Calculated properties

Calculations on a pair made of an interstitial iron atom and a substitutional boron atom in Si (charge 0, spin 3/2, about C3v symmetry, nucleus: Si with 1 B at 2.13 Å, 3 Si at 2.37 to 2.47 Å and 1 Fe at 2.56 Å, 2.56 Å from the atom with the most spin, mean of 3 alike) with PBEsol on HSE06 geometries yield a net unpaired spin inside the atomic Voronoi polyhedron of 0.024 electrons.